Simulation summary

crystal & space group & case & method & remark & result \\
\hline
CF$_{3}$CHO adsorbed on the Ir (211) facet & - & - & rev-vdW-DF2 & - & d(O_ads–Ir_surf), shortest 1.96 Å; d(C_ads–Ir_surf), shortest 2.10 Å; length of the O–C bond in the adsorbed state 1.39 Å; length of the C–H bond in the adsorbed state 1.11 Å; intramolecular C–C bond length of the adsorbed species 1.53 Å; max. C-F bond length (adsorbate) 1.36 Å \\
AlCl3/m-HfO2(-111) (clean surface) & - & coverage 0.76 per nm², intact & rev-vdW-DF2//r²SCAN+rVV10 & not checked against measurements; counts from the monomer, though the vapour can be largely dimers & E$_{ad}$ (negative values indicate attraction to the surface) -3.15 eV \\
gas-phase SiCl$_{2}$(OH) fragmenting into SiCl(OH) and atomic chlorine & - & - & PBE0-D3(BJ)//ωB97X-D3(BJ) & not checked against measurements & bond strength (BDE, 0 K) 2.87 eV \\
gaseous SnMe3F⁻ & - & doublet, anion of: fluorotrimethyltin & ωB97X-D3(BJ) & the ion is at best metastable & highest Hirshfeld spin population among the methyl ligands 0.22; Hirshfeld spin density on F 0.12 \\
F-covered AlN(10$\bar{1}$0) at a coverage of 8.6 F atoms/nm², starting from the clean surface & - & lateral cell area of 0.93 nm² & r²SCAN+rVV10 & a rebuilt layer, which a real surface needn't reach & vacuum level shift relative to the unmodified surface, referenced to the electrostatic potential deep in the slab 1.76 eV \\
orthorhombic TiAl$_{2}$ & Cmmm & (111) surface on top, current in-plane and orthogonal to [10$\bar{1}$], single-crystal, purely diffuse surfaces, a the shorter of the a and b axes & r²SCAN + a Boltzmann size-effect model & not checked against measurements; its bulk resistivity comes from a calculation that missed its lab check & resistivity at 295 K for a film thickness of 5 nm 40.0 micro-ohm cm; resistivity at 295 K for a film thickness of 10 nm 28.6 micro-ohm cm; resistivity at 295 K for a film thickness of 20 nm 22.4 micro-ohm cm \\
gas-phase dissociative ionization e⁻ + AlMe(NH3) → Al(NH3)⁺ + CH3 + 2 e⁻ & - & - & B2GP-PLYP-D3(BJ)//ωB97X-D3(BJ) & not checked against measurements & thermodynamic energy threshold E$_{thr}$ at 0 K 7.77 eV \\
an isolated pair of neutral Kr and Tc atoms & - & lowest electronic state found, classical scattering by the repulsive part of the potential, by centre-of-mass energy & scalar-relativistic PBE0 & not checked against measurements & momentum-transfer cross section at 100 eV 4.78 Å²; momentum-transfer cross section at 300 eV 3.02 Å²; momentum-transfer cross section at 1000 eV 1.63 Å²; momentum-transfer cross section at 3000 eV 0.849 Å² \\
tetragonal Ta$_{2}$Si & I4/mcm & substitutional Si on the Ta sublattice paired with a single Ta vacancy & r²SCAN + transition-state theory with r²SCAN vibrations & this method missed its lab check on diffusion in compounds; a lower path may exist & log₁₀ of the defect's own diffusivity parallel to c (cm²/s, not multiplied by defect concentration) at 300 °C -30.8 \\
initially bare TiN(100), then modified (added Cl: 2.8 per nm²) & - & recoil ejection of Cl from the surface, kick along the outward normal to the Cl atom, which has 1 Cl-Ti bond to the surface and is outermost, 0.71 nm² cell at 0 K, one trajectory after a recoil of 4.378 eV & r²SCAN molecular dynamics & the fragment may still share charge with the slab where its flight was stopped & instantaneous E$_{k}$ of Cl in the surface-normal direction at 10.63 fs 3.69 eV; instantaneous E$_{k}$ of Cl in the surface-normal direction at 23.5 fs 2.66 eV; instantaneous E$_{k}$ of Cl in the surface-normal direction at 38.79 fs 1.88 eV; instantaneous E$_{k}$ of Cl in the surface-normal direction at 55.63 fs 1.43 eV; instantaneous E$_{k}$ of Cl in the surface-normal direction at 72.47 fs 1.22 eV \\
gaseous AlMe(PH3) & - & name: methyl(phosphine)aluminium & ωB97M-V without VV10//ωB97X-D3(BJ) & not checked against measurements & isotropic static electronic polarizability 14.2 Å³ \\
surface dissociation step AlHCl$_{2}$* + * → AlHCl* + Cl* on Al/Ni-terminated NiAl(110) & - & - & harmonic transition-state theory on r²SCAN+rVV10//rev-vdW-DF2 & the same calculation in rev-vdW-DF2 missed its lab check on barriers; no saddle was found on the path & decadic logarithm of the forward rate coefficient in s⁻¹ at 200 °C 9.1; decadic logarithm of the forward rate coefficient in s⁻¹ at 300 °C 10.0; decadic logarithm of the forward rate coefficient in s⁻¹ at 400 °C 10.6; base-10 logarithm of the per-site reverse rate constant in s⁻¹ at 300 °C and unit coverages 13.0; log10 of the reactive sticking coefficient at 300 °C 0.0 \\